First-principles data

| crystal | symmetry | case | method | remark | result | experimental value |
|---|---|---|---|---|---|---|
| K2ClBr | R-3m, #166 | (0001) plane strained biaxially by +1.6% | GGA-PBE | - | lattice constant a 4.693 Å; lattice constant c 22.33 Å; density 2.264 g/cm³; mean distance to the nearest neighbour 3.263 Å; shortest distance from Br to its first shell of neighbours 3.337 Å; longest distance from Br to its first shell of neighbours 3.337 Å | - |
| GeSSe | P-3m1, #164 | - | PBE+D3(BJ) | - | bulk modulus 39 GPa | - |
| WC-type MoP | - | - | LAK | - | density of states within about 0.2 eV of the Fermi level 0.360 states/eV per atom; mean Fermi velocity 6.474 10⁵ m/s; Drude plasma energy (mean over directions) 5.448 eV; Drude plasma energy (in the basal plane) 5.096 eV; Drude plasma energy (along c) 6.093 eV; resistivity times mean free path, ρλ (mean over directions) 11.71 10⁻¹⁶ Ω m² | - |
| IrCo | R-3m, #166 | (0001) plane strained biaxially by -1% | GGA-PBEsol | - | lattice constant a 2.609 Å; lattice constant c 12.48 Å; density 17.02 g/cm³; mean distance to the nearest neighbour 2.568 Å; shortest distance from Ir to its first shell of neighbours 2.568 Å; longest distance from Ir to its first shell of neighbours 2.609 Å | - |
| BaSrF4 | P4/nmm, #129 | (001) plane strained biaxially by +1% | GGA-PBEsol | - | strain normal to the (001) plane -0.815 % | - |
| PbGeS2Se2 | - | sheet | PBE+D3(BJ) | - | calculated band gap 0.00 eV | - |
| CdSnO3 | R32 | +2% biaxial strain in the (11-20) plane | MACE-MPA-0 (machine-learned potential) | - | energy relative to the unstrained cell 5.958 meV/atom; mean in-plane stress, positive in tension 3.500 GPa | - |
| Mg2ZnO3 | P-3m1, #164 | [0001] axis strained uniaxially by +1% | GGA-PBE | - | lowest optical phonon at the zone centre (negative if imaginary) 126.0 cm⁻¹ | - |
| tetragonal PbTiO3 | - | under 5 GPa pressure | GGA-PBEsol | - | static dielectric constant 254.2 | PbTiO3 (tetragonal perovskite, P4mm) at ambient pressure: static permittivity 200 (298 K) |
| La2YLuO6 | P3m1, #156 | [0001] axis strained uniaxially by -0.5% | HSE06@PBE | - | calculated band gap 5.99 eV | - |
| Sc2YLuO6 | Pm, #6 | - | GGA-PBE | doubtful | volume 13.5 Å³ per atom | - |
| Ta3Nb3C2As4 | P-3m1, #164 | - | rSCAN | - | density of states within about 0.4 eV of the Fermi level 0.663 states/eV per atom | - |
| ZrSSe | - | sheet, +3% biaxial strain in its plane | HSE06@PBE | doubtful | ionization potential 6.56 eV | - |
| Fe5Pt2Ni3 | P4/mmm, #123 | - | GGA-PBEsol | - | volume 11.9 Å³ per atom | - |
| NaFe4BiO8 | R3m, #160 | - | SevenNet-0 (machine-learned potential) | not the ground state | lowest optical phonon at the zone centre (negative if imaginary) 95.75 cm⁻¹ | - |
| TiWTe4 | P-6m2, #187 | - | rev-vdW-DF2 | - | formation energy -0.30 eV per atom | - |